Calculated properties

formula; symmetry; method; refractive index at 589 nm (along a); refractive index at 589 nm (along b); refractive index at 589 nm (along c)
ErCo(CN)6·4H2O; Cmcm, No. 63; r2SCAN+rVV10 shifted to the HSE06 gap; 1.67; 1.66; 1.66